Computed values

compound	space group	functional	Re(ε) at 633 nm	ε_2 at 633 nm
Sr3Cu4Ge4	Immm	DFT-r2SCAN	-1.6	8.9